Al2CuPtRu2(010) surface in Cmmm, orthorhombic, film thickness 12.6 Å; mBEEF; computed band gap: 0.00 eV
BeHg3Zn2Te6 in Cm, Bi substituting for Te (next to 1 Hg and 3 Zn), 1 in 18; r2SCAN+SOC (remark: doubtful: it includes the strain energy of another functional's geometry); substitution energy: 1.66 eV